Computed values

surface reaction Rh(CH2CHCH2)3(ads) → Rh(CH2CHCH2)2(ads) + CH2CHCH2(ads) on NH-covered Rh(211) (7.9 NH per nm²), A = 1.78 nm²
functional: harmonic transition-state theory on rev-vdW-DF2
remark: this method missed its lab check on clean surfaces' barriers; an adsorbed state may be short-lived; may be too fast, as any rise to the separated fragments isn't counted
base-10 logarithm of the forward reaction rate constant in s⁻¹ at 200 °C: 11.4
base-10 logarithm of the forward reaction rate constant in s⁻¹ at 300 °C: 11.7
base-10 logarithm of the forward reaction rate constant in s⁻¹ at 400 °C: 11.9